Calculated properties

Crystal, Functional, log10 of the hole concentration in cm⁻³, Compensating charge density (log10 of the value in cm⁻³), Supersaturation (μ − μ_sat) [eV]
"SnS, doped with 10^18.6 cm⁻³ Na, grown at 500 °C with anion share 1", VASP (PBEsol with hybrid band edges), 19.32, 12.45, -0.438